1. NaBa2IrO6 [Fm-3m], neutral oxygen vacancy, O-rich growth conditions: r²SCAN defect formation energy 0.84 eV
2. Rb2Zn2ThSeS4 [C2/c]: r²SCAN energy of formation -1.49 eV per atom